formula & space group & system & theory & remark & result & experiment \\
\hline
TiRb2Cl6 & P-3m1, trigonal & at the lattice parameters of Cs2TiCl6 & RS-DDH & - & calculated minimum direct band gap 4.938 eV & - \\
SnIn2MgO6 & R3, rhombohedral & -0.5% uniaxial strain parallel to [1-100] & GGA-PBEsol & - & static dielectric constant 12.0 & - \\
CuAu2FrTe2 & C2/m, monoclinic & - & r2SCAN meta-GGA & - & ΔEf -0.43 eV per atom & - \\
HfSrP2 & R-3m, rhombohedral & - & r2SCAN meta-GGA & doubtful & e-ph resistivity at 300 K (I ∥ ab) 60.29 μΩ-cm; phonon-limited electrical resistivity ρc at 300 K 85.03 μΩ-cm; electron-phonon coupling parameter 0.162; average distance an electron travels between collisions at 300 K 14.04 nm & - \\
pyrite-type ZnSe2 & Pa-3 & - & DFT-LDA & doubtful: it includes the strain energy of another functional's geometry & ΔEf -0.32 eV per atom & - \\
Cd3BeSe4 & P-43m, cubic & - & r2SCAN meta-GGA & - & ΔEf -0.77 eV per atom & - \\
AuLaO2 & R-3m, rhombohedral & - & GGA-PBEsol & without LO-TO splitting & highest-frequency Γ mode without LO–TO splitting 639 cm^-1 & - \\
SnPbSi2 & R3m & - & DFT-LDA & doubtful: the cell and its end members may not have kept one structure & formation energy referenced to the R3m phases of SnSi3 and SnPb3 142.6 meV atom⁻¹ & - \\
Sn2AgYS4 & P2/m, monoclinic & +2% uniaxial strain parallel to [001] & DD-r²SCANH & - & calculated band gap 1.31 eV & - \\
PbK2Br4 & C2/m, monoclinic & - & optPBE-vdW & doubtful: it relaxed to a cell whose proportions differ from the given one's by over 8% & directionally averaged hole effective mass (harmonic mean) 1.517 m0; G_VRH 6.54 GPa; E_Hill 17.05 GPa; polycrystalline Poisson's ratio ν (Hill average) 0.302; polycrystalline longitudinal elastic wave velocity vl 2.410 km s⁻¹ & - \\
AuRbKBr3F & Pm, monoclinic & - & optB88-vdW & - & calculated band gap 0.00 eV & - \\
AgAu & P-6m2, hexagonal & - & r2SCAN meta-GGA & - & ΔEf -0.05 eV per atom & Ag0.5Au0.5 (alloy, Fm-3m): formation enthalpy -0.95 kcal/mol, or -0.0412 eV/atom (solid solution) \\
AlIn4P4Sb & Imm2, orthorhombic & +1.5% uniaxial strain parallel to [010] & BLYP & - & cell volume per atom 28.7 Å3/atom & - \\
CdGe2As2 & R-3m, rhombohedral & - & rev-vdW-DF2 & - & cell volume per atom 21.5 Å3/atom & - \\
In2Ba3As3P & C2, monoclinic & external pressure of 1 GPa & HSE06 hybrid DFT & - & cell volume per atom 31.2 Å3/atom & - \\
Mg4Na2Cs2SbAs3 & I4mm, tetragonal & (001) in-plane biaxial strain of -1.2% & PET-OMAD-S (machine-learned potential) & - & strain energy per atom 1.482 meV atom⁻¹; mean in-plane stress (negative in compression) -0.684 GPa & - \\
Cs2KGaF6 & Fm-3m & - & HSE06 hybrid DFT & - & calculated band gap 8.49 eV & - \\
AlNi2Pd & P4/mmm, tetragonal & - & r2SCAN meta-GGA & - & ΔEf -0.45 eV per atom & - \\
SnInS3 & P-31m, trigonal & - & DFT-LDA & doubtful: it includes the strain energy of another functional's geometry & ΔEf -0.44 eV per atom & - \\
Pb5SeTe4 & C2/m & - & PET-OMat-S (machine-learned potential) & - & B0 36 GPa & - \\
Ru7Ti & Fmm2, orthorhombic & - & r2SCAN meta-GGA & - & crystallographic density Dx 11.44 g/cm³; ⟨dNN⟩ 2.628 angstrom; a-axis lattice constant 5.448 angstrom; b 8.608 angstrom; length of lattice vector c 9.351 angstrom; mean distance between the titanium site and the 12 closest atoms 2.691 angstrom & - \\
K2GeSeTe & P21/m, monoclinic & - & GGA-PBEsol & - & B0 16 GPa & - \\
Sn2Ru & I4/mcm, tetragonal & (100) in-plane biaxial strain of +1.6% & r²SCAN-L & - & calculated band gap 0.00 eV & - \\
ordered Al2Se1.5S1.5 & Cm, monoclinic & +1% uniaxial strain parallel to [001] & r²SCAN+D3(BJ) & - & cell volume per atom 21.3 Å3/atom & - \\
SnMg4S3Se2 & Imm2, orthorhombic & - & HISS & - & electron effective mass 0.34 m0 & - \\
In2Cu2S3Te & C2, monoclinic & - & mBJ & - & electron effective mass 0.14 m0 & - \\
Y4AsP2Se & P2/m & +1.5% biaxial strain in the (001) plane & r2SCAN meta-GGA & - & calculated band gap 0.00 eV & - \\
wolframite-type TaGaO4 & P2/c, monoclinic & (001) in-plane biaxial strain of -1.2% & HSE06 hybrid DFT & - & longest center-to-vertex distance in the Ta coordination polyhedron 2.100 angstrom; strain perpendicular to the (001) plane 0.971 % & - \\
Ga4NAs2Sb & I-42m & - & GGA-PBEsol & - & elastic constant C33 116.3 GPa; elastic constant C44 61.95 GPa; polycrystalline Poisson's ratio ν (Hill average) 0.261; polycrystalline longitudinal elastic wave velocity vl 4.963 km s⁻¹; transverse sound velocity vt of the polycrystalline aggregate 2.824 km s⁻¹; θD from the mean sound velocity 342.8 K & - \\
ZrVBr6 & P-31m & at 3 GPa & SevenNet-l3i5+D3(BJ) (machine-learned potential) & - & cell volume per atom 25.8 Å3/atom & - \\
BiK2LiBr6 & R3, rhombohedral & - & WC & - & ΔEf -1.54 eV per atom & - \\
VP2 & C2/m, monoclinic & - & PET-OMAD-S (machine-learned potential) & - & lowest q = 0 optical phonon frequency ν_opt (minus sign if imaginary) 225.3 cm^-1 & - \\